Co4AsP3Se4 [Cm] | GGA-PBEsol | ΔE_f: -0.5 eV atom⁻¹
Hf2AgCuK2Te6 [Amm2, no. 38] | SCAN (remark: doubtful: it includes the strain energy of another functional's geometry) | ΔE_f: -0.8 eV atom⁻¹
BiYRbH [R3m, no. 160] | r²SCAN | ΔE_f: -0.6 eV atom⁻¹
MgCdBe2Te4 [P3m1] | PET-OMat-S (machine-learned potential) | ΔE_f: -0.4 eV atom⁻¹
Ba2AlBiO6 [Fm-3m] | DFT-LDA (remark: doubtful: it includes the strain energy of another functional's geometry) | ΔE_f: -2.6 eV atom⁻¹
Sn3Ni3Ag [Cm, no. 8] | GGA-PBEsol | ΔE_f: -0.2 eV atom⁻¹
RhCo7 [Imm2, no. 44] | r²SCAN | ΔE_f: 0.0 eV atom⁻¹
SnNiPd2 [P4/mmm, no. 123] | RPA@r²SCAN (remark: doubtful: it includes the strain energy of another functional's geometry) | ΔE_f: -0.4 eV atom⁻¹
WFeIr2 [P4/mmm] | DFT-LDA | ΔE_f: -0.3 eV atom⁻¹
Rh2In3 [P-3m1] | GGA-PBEsol | ΔE_f: -0.4 eV atom⁻¹
PdNbTaTe6 [Cm, no. 8] | MS-B86bl (remark: doubtful: it includes the strain energy of another functional's geometry) | ΔE_f: -0.4 eV atom⁻¹
C6H4Te4 [P21/c, no. 14] | r²SCAN+D3(BJ) | ΔE_f: 0.4 eV atom⁻¹
AlPtTcTi [F-43m, no. 216] | GGA-PBEsol | ΔE_f: -0.8 eV atom⁻¹
LuY3C3 [Cc, no. 9] | SevenNet-l3i5 (machine-learned potential) | ΔE_f: -0.3 eV atom⁻¹
Pb2SnSTe2 [P-3m1, no. 164] | mBEEF (remark: doubtful: it includes the strain energy of another functional's geometry) | ΔE_f: -0.4 eV atom⁻¹
PbPt2Y [P63/mmc, no. 194] | rMS-RPBEl | ΔE_f: -0.8 eV atom⁻¹
Ga2IrLa [Cmcm, no. 63] | HSE | ΔE_f: -0.8 eV atom⁻¹
Ga8P3Sb5 [P3m1, no. 156] | PET-OMAD-S (machine-learned potential) | ΔE_f: -0.2 eV atom⁻¹
SnHgAg2S2Te2 [C2, no. 5] | GGA-PBEsol | ΔE_f: -0.2 eV atom⁻¹
ZrHf3P4 [P3m1, no. 156] | DFT-LDA (remark: doubtful: it includes the strain energy of another functional's geometry) | ΔE_f: -1.4 eV atom⁻¹
Ba4AgAu2Bi [R3m], R3m order with 75% unlike pairs | GAM (remark: doubtful: it includes the strain energy of another functional's geometry) | ΔE_f: -0.4 eV atom⁻¹
TiNiGe [P4/nmm] | MS-PBEl (remark: doubtful: it includes the strain energy of another functional's geometry) | ΔE_f: -0.7 eV atom⁻¹
CdCuTlS2 [P2/c, no. 13] | PET-MAD-S 1.6 (machine-learned potential) | ΔE_f: -0.5 eV atom⁻¹
InAuNi2 [Pm-3m, no. 221] | PET-OMat-S (machine-learned potential) | ΔE_f: -0.1 eV atom⁻¹